Calculated properties

platinum dialuminide (Fm$\bar{3}$m, #225), interstitial O diffusion, at 1 bar O$_2$, assuming a dilute solution and no compound formation / RPBE + harmonic transition-state theory on rescaled r2SCAN geometries and vibrations (remark: not checked against measurements; a lower, broken-up form of the interstitial isn't counted; beyond the dilute limit, so only a formal value) / log₁₀ of the permeability Φ (atoms m⁻¹ s⁻¹) at 100 °C 32.0 / log₁₀ of the permeability Φ (atoms m⁻¹ s⁻¹) at 400 °C 25.8 / log₁₀ of the permeability Φ (atoms m⁻¹ s⁻¹) at 800 °C 22.9
cobalt (P6$_3$/mmc, #194), interstitial H diffusion, ferromagnetic, no tunneling, in the fastest direction, nearly isotropic, under 1 bar of H2, as if the solution stayed dilute and no compound formed / PBEsol + harmonic transition-state theory on rescaled RPBE geometries and vibrations (remark: the same calculation in RPBE missed its lab check on activation energies; beyond the dilute limit, so only a formal value) / log₁₀ of the permeability Φ (atoms m⁻¹ s⁻¹) at 100 °C 12.5
diniobium nitride (P$\bar{3}$1m, #162), interstitial H diffusion, quantum tunneling not included, direction of highest diffusivity, lying in the (001) plane, H$_2$ pressure of 1 bar, extrapolated from the dilute limit neglecting compound formation / PBEsol + harmonic transition-state theory on rescaled r2SCAN geometries and vibrations (remark: not checked against measurements; reaching this path from the most stable site may cost more) / log₁₀ of the permeability Φ (atoms m⁻¹ s⁻¹) at 800 °C 16.9
nickel monoaluminide (Pm$\bar{3}$m, #221), interstitial B diffusion, B$_2$H$_6$/H$_2$ atmosphere at 1 bar per gas, treated as a dilute solid solution with no compound precipitation / RPBE + harmonic transition-state theory on rescaled r2SCAN geometries and vibrations (remark: not checked against measurements; one hop wasn't confirmed by a DFT saddle, so a barrier may be higher; a lower path may have been missed) / log₁₀ of the permeability Φ (atoms m⁻¹ s⁻¹) at 100 °C -10.2 / log₁₀ of the permeability Φ (atoms m⁻¹ s⁻¹) at 400 °C 6.3 / log₁₀ of the permeability Φ (atoms m⁻¹ s⁻¹) at 800 °C 14.1